Crystal  Symmetry  System  Functional  Remark  Result
Ir3Mg  Cmmm  -  vdW-DF-cx  -  DOS near E_F (about ±0.2 eV) 0.780 states/eV per atom; average Fermi velocity 4.995 10⁵ m/s
monoclinic NaAgAu2Se2  C2/m  -  HLE16  -  average high-frequency dielectric constant 4.514; static refractive index n(0) averaged over directions 2.125
trigonal AIS (AgInS2)  P3m1  in the unit cell of AgInSe2  r2SCAN  -  average Fermi velocity 2.689 10⁵ m/s
tetragonal Na2ZnSiTe4  I-4  -  MS0  -  cell volume per atom 33 Å^3/atom
Ba2IrZnO6  Fm-3m  -  PET-OMat-S (machine-learned potential)  not the ground state  cell volume per atom 14 Å^3/atom
Ti2SnS3Se3  P3m1  -  rVV10  -  DOS near E_F (about ±0.2 eV) 0.205 states/eV per atom; Voigt–Reuss–Hill shear modulus 21.84 GPa; polycrystalline Young's modulus (Hill) 54.96 GPa; C11 114.5 GPa; C12 29.71 GPa; C13 15.70 GPa
orthorhombic CoPdNi4  Cmmm  -  PET-OMat-S (machine-learned potential)  -  incompressibility 179 GPa
tetragonal NaMgSb  P4/nmm  -  evGW0@r²SCAN  -  theoretical electronic band gap 1.9 eV
trigonal La3GeTe2  P-3m1  -  PET-OMAD-S (machine-learned potential)  -  incompressibility 54 GPa
C15 NbCr2  -  (001) plane strained biaxially by +1%  LDA  -  DOS near E_F (about ±0.2 eV) 1.194 states/eV per atom
tetragonal BaMg4Ga2Pb  P4/mmm  -  PET-OMAD-S (machine-learned potential)  -  incompressibility 38 GPa
orthorhombic CdZn3Se3Te  Pmm2  -  PBEsol  -  electron effective mass m* 0.07 m_e